Computed values

With r²SCAN+rVV10, we obtain for monoclinic BaOsO$_{5}$ (Cm, #8) a mass per unit volume of 6.21 g/cc, an energy above the convex hull of competing phases of 59 meV/atom and an atomisation energy per atom of 5.29 eV/atom.